[r²SCAN+rVV10] clean m-HfO2(-111), surface O atom (bonded to 3 Hf, and to Mo of the adsorbate; 0.4 Å below the adsorbate-free surface's top heavy atom) beside reacted MoF6 (split into F5Mo (on Hf and O) and F (on Hf)), coverage 0.76 per nm² (remark: other products may be lower): bond length O-Hf = 2.30 Å, bond length O-Mo (to the adsorbate) = 2.25 Å